Crystal	Space group	Case	Functional	Result
B20 CoSi	P2<sub>1</sub>3	-1.2% uniaxial strain along [110]	r2SCAN meta-GGA	elastic strain energy 1.657 meV per atom; uniaxial stress (tension positive) -4.222 GPa
LaCuSnS<sub>3</sub>	P2<sub>1</sub>/m	+2% biaxial strain in the (001) plane, other dimensions held	CHGNet 0.3.0 (machine-learned potential)	elastic strain energy 3.608 meV per atom; average in-plane stress (tensile positive) 1.126 GPa
ZnS	P6<sub>3</sub>mc	+3% biaxial strain in the (0001) plane	SevenNet-0 (machine-learned potential)	elastic strain energy 15.31 meV per atom; average in-plane stress (tensile positive) 3.886 GPa
BaO₇Te₂Zn	Ama2, orthorhombic	-3% (001) biaxial strain, out-of-plane dimension fixed	DFT (PBEsol)	elastic strain energy 17.97 meV per atom; average in-plane stress (tensile positive) -7.286 GPa
Li2ClI	I-42d	+3% biaxial strain in the (001) plane, other dimensions held	DFT-LDA	elastic strain energy 5.811 meV per atom; average in-plane stress (tensile positive) 1.172 GPa
BaAuSn	P6<sub>3</sub>/mmc	+1.5% biaxial strain in the (11-20) plane, other dimensions held	PET-MAD-S 1.6 (machine-learned potential)	elastic strain energy 4.258 meV per atom; average in-plane stress (tensile positive) 1.345 GPa
RbTcF<sub>6</sub>	Fm-3m	+3% biaxial strain in the (110) plane, other dimensions held	WC	elastic strain energy 4.330 meV per atom; average in-plane stress (tensile positive) 0.771 GPa
Rb<sub>3</sub>TlCl<sub>4</sub>	I4/mmm	+1.5% biaxial strain in the (100) plane	r2SCAN meta-GGA	elastic strain energy 2.162 meV per atom; average in-plane stress (tensile positive) 0.625 GPa